Calculated properties

At the r2SCAN+D3(BJ) level, a two-dimensional (2D) nanosheet of HfTaS2Se2 (P2/m) (1 layer thick) shows a mean nearest-neighbour (NN) spacing of 2.526 Å, a thickness d from the bottommost to the topmost atom of 3.281 Å, a lattice parameter along the a axis of 3.543 Å and a lattice parameter b of 6.162 Å.
At the DFT-r2SCAN level, B19 TiPt(110) surface (4.7 Å thick film) shows a mean nearest-neighbour (NN) spacing of 2.381 Å, a geometric slab thickness excluding atomic radii of 2.847 Å and a minimum interatomic distance of 2.381 Å.
According to DFT-r2SCAN, YScAs(101) surface (P4/nmm) (10.8 Å thick film) has a mean nearest-neighbour (NN) spacing of 2.858 Å, a geometric slab thickness excluding atomic radii of 9.457 Å and a minimum interatomic distance of 2.772 Å.
At the DFT-r2SCAN level, ZrTi2In5(100) surface (I4/mmm) (6.4 Å thick film) shows a mean nearest-neighbour (NN) spacing of 2.934 Å, a geometric slab thickness excluding atomic radii of 4.647 Å and a minimum interatomic distance of 2.779 Å.
At the DFT-r2SCAN level, the (010) surface of FrRbO4 (C2/m) (8.5 Å film) shows a mean nearest-neighbour (NN) spacing of 1.852 Å, a geometric slab thickness excluding atomic radii of 6.475 Å and a minimum interatomic distance of 1.304 Å.
According to DFT-r2SCAN, HfPd4Zn5(101) surface (P4/mmm) (12.1 Å thick film) has a mean nearest-neighbour (NN) spacing of 2.592 Å, a geometric slab thickness excluding atomic radii of 11.13 Å and a minimum interatomic distance of 2.521 Å.
According to DFT-r2SCAN, the (10-10) surface of Al5Si (P-62m) (16.9 Å film) has a mean nearest-neighbour (NN) spacing of 2.741 Å, a geometric slab thickness excluding atomic radii of 15.22 Å and a minimum interatomic distance of 2.694 Å.
At the DFT-r2SCAN level, CrTiZrN3(110) surface (I4mm) (4.3 Å thick film) shows a mean nearest-neighbour (NN) spacing of 2.047 Å, a geometric slab thickness excluding atomic radii of 2.318 Å and a minimum interatomic distance of 1.985 Å.
At the DFT-r2SCAN level, the (110) surface of FeCoNi3 (I4mm) (3.5 Å film) shows a mean nearest-neighbour (NN) spacing of 2.363 Å, a geometric slab thickness excluding atomic radii of 2.018 Å and a minimum interatomic distance of 2.305 Å.
At the DFT-HSE06 level, ordered In0.5Ga0.5P0.75As0.25(010) surface (Cm) (8.1 Å thick film) shows a mean nearest-neighbour (NN) spacing of 2.399 Å, a geometric slab thickness excluding atomic radii of 6.654 Å and a minimum interatomic distance of 2.303 Å.
At the DFT-r2SCAN level, the (11-20) surface of Ti2Ir3Sn2 (R3m) (11.0 Å film) shows a mean nearest-neighbour (NN) spacing of 2.596 Å, a geometric slab thickness excluding atomic radii of 9.495 Å and a minimum interatomic distance of 2.451 Å.
At the DFT-PBEsol level, a (10-10) film of Li3YAs2 (about 11 Å thick (on the ordered crystal's own axes), with Na for the outermost Li) shows a mean nearest-neighbour (NN) spacing of 2.637 Å, a thickness d from the bottommost to the topmost atom of 11.17 Å and a nearest-neighbour distance from a substitution site to the rest of the slab of 2.940 Å.